First-principles data

compound & space group & case & method & workfunction [eV] \\
\hline
Ba1 Ca1 Sn2 Zn2 & P$\bar{3}$m1 & (11$\bar{2}$0) surface, 4.7 Å film & optPBE-vdW & 3.43 \\
As1 Bi2 S1 & R$\bar{3}$m & (11$\bar{2}$0) surface, 8.0 Å film & DFT (LDA) & 4.33 \\